Calculations on the reaction Ge-O + H2O → Ge-OH + H-O of one molecule with one Ge-O bond in glassy GeO2 (molecular precursor state at one 126° Ge–O–Ge bridge selected for a low transition state, bond to be broken 1.75 Å, 4 O on the attacked Ge, 2 Ge on the leaving O) with r2SCAN+rVV10 (remark: a learned potential made the glass) yield a distance of the departing oxygen atom from the attacked germanium atom of 1.83 Å, a Ge···O separation of the attacked centre and the guest molecule's O of 1.99 Å, a separation of the migrating hydrogen from the molecule-derived oxygen of 0.97 Å and an O···H distance (leaving atom to transferred atom) of 2.38 Å.